Computed values

OsSi [Pm-3m], free-standing 0.47 nm diameter [100] nanowire, 4 atoms per repeat, as Os2Si2
functional: PBEsol on rescaled r²SCAN geometries
remark: this method missed its lab check on elements' work functions; run without spin, though it may be magnetic
work function: 4.53 eV

TiSi2 [Cmcm], free-standing 0.45 nm diameter [100] nanowire, 4 atoms per repeat, as TiSi3
functional: DFT (r2SCAN)
remark: this method missed its lab check on elements' work functions; partly reconstructed from the ideal cut; magnetic here, unlike the bulk, perhaps spuriously
work function: 4.06 eV

initially bare W(110), after adsorbing 1.2 I per nm², 0.85 nm² cell
functional: r²SCAN+rVV10
remark: this method missed its lab check on level shifts
work function: 4.50 eV
change in work function from the unmodified surface: -0.43 eV

AlSc [No. 221], unsupported (111) film with a thickness of 1.07 nm, made, 11 atomic layers, both faces Al-terminated
functional: DFT (r2SCAN)
remark: this method missed its lab check on elements' work functions
work function: 4.63 eV